* beta-LiAl (space group Fd-3m), -3% uniaxial strain along [111]: PBEsol (remark: doubtful) free-carrier plasma energy in the ab plane 3.500 eV